Calculated properties

Task: estimate the GFN1-xTB (tight binding) result for Sn$_{3}$Si$_{7}$ (tin silicide) (I$\bar{4}$m2) (ε_[110] = -1.5%, uniaxial).
Answer: energy relative to the unstrained cell 1.187 meV/atom and uniaxial stress, positive in tension -0.915 GPa

Task: estimate the DFT-PBEsol result for Nb6MoPt (Pm-3).
Answer: lowest optical phonon at the zone centre (negative if imaginary) 115.0 cm⁻¹, electron-phonon coupling constant λ 0.816 and electrons' mean free path at 300 K 2.045 nm

Q: What does DFT (LDA) give for Ca2AuN (R3m)?
A: The formation energy is -1.09 eV per atom.

Q: What does DFT-PBEsol give for MgAl2Se2S2 (P2)?
A: The electron effective mass is 0.27 electron masses.

Q: What does AK13 give for RbMgCl3 (Pm-3m)?
A: The mean electronic relative permittivity is 2.383, the long-wavelength refractive index (mean over directions) is 1.544 and the birefringence (extraordinary less ordinary index) is 0.000.

Q: What does DD-r2SCANH+SOC give for Y$_{4}$O$_{4}$I$_{3}$Br (Cm)?
A: The calculated smallest direct gap is 5.365 eV.

Task: estimate the DFT-PBEsol result for CuLi$_{4}$NI$_{2}$ (Immm) (remark: without LO-TO splitting).
Answer: highest zone-center phonon 647 cm⁻¹

Task: estimate the MACE-MPA-0 (machine-learned potential) result for Ag$_{2}$SrSiSTe$_{3}$ (Cm) (lattice parameters set to BaAg$_{2}$SiSTe$_{3}$ values).
Answer: lowest optical phonon at the zone centre (negative if imaginary) 18.05 cm⁻¹

Q: What does DFT-PBEsol give for BaAuP (P63/mmc)?
A: The formation energy is -0.94 eV per atom.

Task: estimate the rMGGAC result for intermetallic LaCu$_{2}$Al$_{3}$ (P6/mmm).
Answer: calculated band gap 0.00 eV

Task: estimate the DFT (LDA) result for Zn$_{5}$SSe$_{3}$Te (R3m).
Answer: formation energy -0.53 eV per atom

Task: estimate the DFT-PBEsol result for intermetallic Sc$_{2}$Ir$_{3}$Zn (P$\bar{3}$m1).
Answer: resistivity times mean free path, ρλ (in the basal plane) 12.23 10⁻¹⁶ Ω m², resistivity times mean free path, ρλ (along c) 11.87 10⁻¹⁶ Ω m², Poisson's ratio (Hill average) 0.322, longitudinal speed of sound in a polycrystal 4.733 km/s, transverse speed of sound in a polycrystal 2.424 km/s and elastic Debye temperature 326.4 K